| compound | symmetry | case | theory | remark | avg. Fermi velocity vF [10⁵ m/s] |
|---|---|---|---|---|---|
| Mo1 Pt3 | Pm-3m | (001) biaxial strain, ε∥ = +1.5%, ε⊥ = 0 | r²SCAN | doubtful | 3.637 |
| Ag1 Bi2 Sb1 | Pmmm | - | r²SCAN | doubtful | 7.941 |